DFT results

- monoclinic Ag2Al(010) (space group P21/m), slab thickness = 6.0 Å: r2SCAN+SOC (remark: doubtful: it includes the strain energy of another functional's geometry) γ_surf 1.0 J m⁻²
- rhombohedral BaVF6 (space group R-3): WC (remark: doubtful: the gap is so narrow that the bands may be crossed or inverted) calculated VBM–CBM gap 0.0 eV
- orthorhombic Ti4Ir27Rh (space group Cmmm): DFT-PBEsol density of states within about 0.4 eV of the Fermi energy 0.756 states/eV per atom
- orthorhombic V5Si(100) (space group Cmmm), slab thickness = 4.1 Å: SevenNet-0 (machine-learned potential) γ_surf 2.7 J m⁻²